First-principles data

With PBEsol, we obtain for the (110) surface of WGeSi in I4mm (11.6 Å film) (remark: doubtful: it includes the strain energy of another functional's geometry) a surface energy of 2.26 J/m2. Calculations on the (100) surface of Co2NiSi6 in Immm (7.6 Å film) with PBE yield a surface energy of 1.59 J/m2.